Computed values

Calculations on RuO<sub>3</sub>* → RuO<sub>2</sub>* + O* on Ru(0001) already carrying 3.9 × 10¹⁴ C adatoms/cm² (1.02 nm² cell) with harmonic transition-state theory on optB88-vdW//rev-vdW-DF2 (remark: the same calculation in rev-vdW-DF2 missed its lab check on clean surfaces' barriers; the search may have missed a lower arrangement of the layer; any barrier to entering the layer is left out) yield a log10 of the reactive sticking probability at 300 °C, assuming no blocking by the layer of 0.0.

With harmonic transition-state theory on optB88-vdW//rev-vdW-DF2, we obtain for the reaction Mo((CH3)3CN)2(N(CH3)2)2* → Mo((CH3)3CN)2(CH3NCH2)(N(CH3)2)* + H* on Mo(110) precovered with 9.1 O per nm² (1.75 nm² cell) (remark: the same calculation in rev-vdW-DF2 missed its lab check on clean surfaces' barriers; the barrier may be too high, as the path starts above the reactants' lowest state; the layer rearranges into a higher form than its reference, and a lower one may exist; may be too fast, as any rise to the separated fragments isn't counted) a log10 of the reactive sticking probability at 300 °C, assuming no blocking by the layer of 0.0.

With harmonic transition-state theory on RPBE//rev-vdW-DF2, we obtain for CH<sub>3</sub>OH(ads) → CH<sub>2</sub>OH(ads) + H(ads) on Rh(111) at a CH<sub>2</sub>CHCH<sub>2</sub> precoverage of 3.0 nm⁻² (1.01 nm² cell) (remark: any barrier to entering the layer is left out) a log10 of the reactive sticking probability at 300 °C, assuming no blocking by the layer of -14.1.